Simulation summary

We ran DD-RSH-CAM on As on O's site in rutile SnO2 (space group P42/mnm) and found that its distance between As and its nearest neighbor Sn in the 0 charge state is 2.38 Å, its displacement of As from the lattice site in charge state 0 is 0.43 Å, its distance between As and its nearest neighbor Sn in the -1 charge state is 2.37 Å and its displacement of As from the lattice site in charge state -1 is 0.74 Å.